* ordered MoS1.5Se0.5 (space group #156), S_Se^{×} center, supercell size: 24 atoms, reference: pure elements: PBE+D3(BJ) formation energy E_f -0.56 eV
* As7Ga5In2 (space group #1), As_Ga^{×} center (site 3 of 5), supercell size: 28 atoms, reference: pure elements: PET-OMat-S (machine-learned potential) formation energy E_f 1.70 eV
* GeO8SiSn2 (space group #35), Vac_O^{×} center (site 4 of 4), supercell size: 24 atoms, reference: pure elements: SCAN (remark: doubtful: it includes the strain energy of another functional's geometry) formation energy E_f 4.74 eV
* Al9Nb3Ti4 (space group #123), Vac_Nb^{×} center (site 2 of 2), supercell size: 32 atoms, reference: pure elements: r²SCAN formation energy E_f 1.97 eV
* δ′-Ti2N (space group I41/amd), neutral N vacancy, 30-atom cell, Ti-rich: GGA-PBE formation energy E_f 0.49 eV
* ordered Hf0.5Zr0.5C (space group #166), Vac_C^{×} center, supercell size: 28 atoms, reference: pure elements: MACE-MPA-0 (machine-learned potential) formation energy E_f 1.12 eV
* Al3As5In3P (space group #156), Vac_In^{×} center (site 1 of 3), supercell size: 36 atoms, reference: pure elements: GGA-PBEsol (remark: doubtful: it includes the strain energy of another functional's geometry) formation energy E_f 4.19 eV
* B20 CoSi (space group P213), neutral Co vacancy, 32-atom cell, Co-rich: SevenNet-0 (machine-learned potential) formation energy E_f 1.27 eV